Y2CS [R3m, No. 160], -2.25% biaxial strain in the (11-20) plane
functional: PBEsol on HSE06 bands + spin-orbit coupling
spherically averaged electron mobility μ_n (300 K): 422.6 cm²/Vs
mean mobility of electrons parallel to the strained plane at T = 300 K: 388.6 cm²/Vs
out-of-plane electron mobility at 300 K under in-plane strain: 490.5 cm²/Vs
hole drift mobility perpendicular to the plane of strain (T = 300 K): 34.24 cm²/Vs

InAlS3 [R3m, No. 160], +2.25% biaxial strain in the (0001) plane
functional: rev-vdW-DF2
cell volume per atom: 22.6 Å3/atom

Be3Zn2SeTe4 [R3m, No. 160], -1.5% uniaxial strain along [11-20]
functional: PBEsol
remark: doubtful
average electronic part of the relative permittivity: 7.851
static refractive index n(0) averaged over directions: 2.802

Al6P2AsSb3 [P3m1]
functional: PBEsol
cell volume per atom: 25.0 Å3/atom

Au5Cu3 [P4/mmm]
functional: PET-OMAD-S (machine-learned potential)
formation energy from the elements: -0.05 eV atom⁻¹

Pd2AuAgSn [P3m1, No. 156]
functional: SCAN
DOS near E_F (about ±0.2 eV): 0.433 states/eV per atom

Al2Si2S5O [Cm, No. 8]
functional: HISS
remark: doubtful
conduction-band effective mass: 0.42 m0

ordered Ta1.5Nb0.5Mo [P4/mmm, No. 123]
functional: SCAN
computed bandgap energy: 0.00 eV

FrCdCl3 [Pm-3m, No. 221]
functional: r2SCAN
conduction-band effective mass: 0.27 m0

CaIn3 [Pm-3m, No. 221]
functional: r2SCAN
DOS near E_F (about ±0.2 eV): 0.416 states/eV per atom
mean Fermi velocity ⟨v_F⟩: 10.14 10⁵ m/s
Drude plasma energy ħω_p averaged over directions: 7.386 eV
orientation-averaged ρλ product: 10.32 10⁻¹⁶ Ω m²

Ta10AgAu [C2/m, No. 12]
functional: HSE06
DOS near E_F (about ±0.4 eV): 0.738 states/eV per atom

Tl2MnSnS4 [I-42m]
functional: MACE-MPA-0 (machine-learned potential)
cell volume per atom: 26.8 Å3/atom

C3FN [P21/m, No. 11]
functional: r2SCAN+D3(BJ)
lowest optical-branch frequency at the BZ center (negative for an imaginary mode): 59.07 cm^-1

Rh2Ni2Mg3In [Fmmm], -1.5% biaxial strain in the (100) plane
functional: r2SCAN
a-axis lattice constant: 6.357 Å
b: 8.451 Å
cell length c: 8.578 Å
density: 7.365 g/cm3
mean NN distance: 2.644 Å
minimum first-shell coordination distance d_min of Rh: 2.644 Å

ordered PbS0.2Se0.4Te0.4 [R3m, No. 160]
functional: r2SCAN
harmonic average of the effective mass of holes over crystal directions: 0.154 m0

ordered Mg0.25Zn0.75O [Cmmm, No. 65], -2.4% uniaxial strain along [100], other dimensions held
functional: rigid-ion Morse (force field)
strain energy: 5.874 meV per atom
σ_uniaxial (tensile > 0): -8.829 GPa

Cs4BeAs2 [R-3m, No. 166]
functional: r2SCAN
lowest optical-branch frequency at the BZ center (negative for an imaginary mode): 31.84 cm^-1
κ_l,avg (300 K): 0.524 W/m·K
basal-plane (⊥ c) lattice thermal conductivity at T = 300 K: 0.536 W/m·K
phonon thermal conductivity along the c-axis at 300 K: 0.499 W/m·K
lattice thermal conductivity (κ_xx + κ_yy + κ_zz)/3 at 300 K with one isotope per element: 0.524 W/m·K

AgAs [P-3m1, No. 164]
functional: r2SCAN
computed bandgap energy: 0.00 eV

YNiP2 [I-4m2, No. 119]
functional: SOGGA11
cell volume per atom: 17.3 Å3/atom

CdGeTeO6 [P312, No. 149]
functional: MACE-MPA-0 (machine-learned potential)
formation energy from the elements: -1.46 eV atom⁻¹

HfAs2O6F2 [P-3m1, No. 164]
functional: rVV10
lowest optical-branch frequency at the BZ center (negative for an imaginary mode): -45.77 cm^-1

InSb3SeTe5 [R3m, No. 160]
functional: rVV10
remark: without LO-TO splitting
maximum zone-center phonon frequency (no LO-TO splitting): 161 cm^-1

hexagonal Sb2Te [P-3m1], +1% biaxial strain in the (0001) plane
functional: rVV10
DOS near E_F (about ±0.2 eV): 0.053 states/eV per atom
strain energy: 1.372 meV per atom
mean in-plane stress σ_∥ (positive = tensile): 0.674 GPa

CuAlTe2 [Pm, No. 6], at 2 GPa
functional: rVV10
cell volume per atom: 25.3 Å3/atom